DFT results

Task: estimate the HSE06 result for Ti_Zr in free-standing monolayer 1T-ZrS2 (remark: such sites, shapes and spins missed their lab check).
Answer: net spin magnetic moment (q = +2) 0.0 Bohr magnetons, d(Ti–S) to the nearest neighbour at q = +2 2.25 Å, Bader charge on Ti (q = +2) 1.88 e, net spin magnetic moment (q = 0) 0.0 Bohr magnetons, d(Ti–S) to the nearest neighbour at q = 0 2.45 Å and Bader charge on Ti (q = 0) 1.96 e

Task: estimate the PBEsol result for migration of the B_Si–V_Si pair in diamond cubic elemental silicon (path: the lowest for long-range travel, charge -1) (remark: a rival form or path lies close; the same calculation in r2SCAN missed its lab check).
Answer: lowest principal component of the activation elastic dipole tensor, transition state minus the orientation average of the ground state (positive if the crystal expands) -20.1 eV, middle principal value of the elastic dipole difference between the transition state and the orientational average of the ground state, positive for expansion -6.8 eV and max. principal value of the migration dipole tensor, transition state minus orientational average of the ground state (> 0 for expansion) 2.4 eV

Q: What does HSE06 give for intact Si–Si bond close to the Si4O5N2/Si(001) interface (1.0 Å into the Si from interface 1, total charge 0, reaction: among the atoms of Si-Si + HCl, a step that breaks Si-Si and Cl-H and forms Si-H, Si-Cl and Si-H) (remark: one path at one site in one model; a more direct path may be much lower; not checked against measurements)?
A: The forward energy barrier is 1.24 eV and the reverse reaction barrier is 0.89 eV.

Task: estimate the r2SCAN+rVV10//rev-vdW-DF2 result for N2 adsorbed on Co/Si-terminated CoSi(100) precovered with 9.4 SiCl per nm² (1.17 nm² cell) (remark: the same calculation in rev-vdW-DF2 missed its lab check on clean surfaces; the slab's lower magnetic state isn't used; it binds differently on the clean surface).
Answer: weakening of adsorption relative to the clean surface (positive if weaker) 1.01 eV

Task: estimate the RPBE on r2SCAN+rVV10 geometries result for a shorted FeCAP made of (001)-oriented Pca21 HfO2 and (0001)-oriented, nitrogen-terminated WN electrodes (8 cation monolayers, single-domain state, abrupt contacts to NiAs-type WN strained onto the film, P defined relative to centrosymmetric cubic fluorite) (remark: the same calculation in HSE06 missed its lab check; the electrode is strained by up to 6.7%; an electrode reconstructed).
Answer: EC − EF at the interface that the polarisation points away from 1.82 eV, n-type Schottky barrier with polarisation pointing towards the interface 4.22 eV, hole barrier Φh at the interface with negative bound polarization charge 2.87 eV and EF − EV at the interface that the polarisation points towards 0.46 eV

Q: What does rev-vdW-DF2//r2SCAN+rVV10 give for the reaction O-H* + Hf(OiPr)4 → O-Hf(OiPr)3* + iPrOH (Hf(OiPr)4 = tetraisopropoxohafnium) on amorphous TiO2 with 4.1×10¹⁴ OH/cm² (cell footprint 1.46 nm²) (remark: not checked against measurements; includes a surface proton's move; one patch of a glass that a learned potential made; the path is probably at a poor site)?
A: The ΔE, separated reactants → adsorbed products is -2.04 eV, the ΔEr for non-interacting reactants going to non-interacting products is -1.09 eV, the reaction energy including product desorption, relative to the separated reactants, with the surface annealed is -1.61 eV and the product desorption energy is 0.95 eV.

Q: What does r²SCAN give for a Zn atom (bonded to 4 O; 3.97 Å from the defect) at an O vacancy holding two H (charge +2; as one H on metal and a hydroxyl; the missing O was bonded to 4 Zn; nearest metals Zn at 2.1 Å, Zn at 2.2 Å, Zn at 2.3 Å, Zn at 2.8 Å and Zn at 3.7 Å) in amorphous Ga-Zn oxide (Ga:Zn = 1:5) (remark: not checked against measurements; a learned potential made the glass; without the cell's charged background, about 0.2 eV higher per unit of positive charge; with the core hole its sign may differ)?
A: The initial-state Zn 1s core-level shift (CLS) from the mean Zn binding energy in the defect-free film is 0.15 eV and the ΔEB(Zn 1s, initial state) with respect to the same site in the defect-free cell is 0.07 eV.

Q: What does r²SCAN give for B migration by the interstitial mechanism in W in Im-3m (path: the lowest for long-range travel)?
A: The diffusion barrier is 1.73 eV.